Calculations on Sc on Si's site next to interstitial C in 4H-SiC (P63mc) (4H polytype, charge 0, spin 1/2, on the quasi-cubic site of Si, about Cs symmetry, nucleus: C with 1 C at 1.29 Å, 1 Si at 1.75 Å and 1 Sc at 2.18 Å, part of the defect, 1.29 Å from the atom with the most spin) with r²SCAN on HSE06 geometries (remark: in a test radical the isotropic part was over 25% off the all-electron value) yield an isotropic ¹³C hyperfine coupling a of 32.1 MHz and an axial ¹³C hyperfine coupling b (A∥ = a + 2b) of 22.6 MHz.

With r²SCAN on HSE06 geometries, we obtain for the Sb_C defect in cubic carbon (Fd-3m) (charge 0, spin 1/2, about C3v symmetry, nucleus: C with 4 C at 1.53 to 1.57 Å, 2.97 Å from the atom with the most spin, mean of 3 alike) (remark: the cell is far too small for this state; in a test radical the isotropic part was over 25% off the all-electron value) an isotropic ¹³C hyperfine coupling a of 34.7 MHz and an axial ¹³C hyperfine coupling b (A∥ = a + 2b) of 0.93 MHz.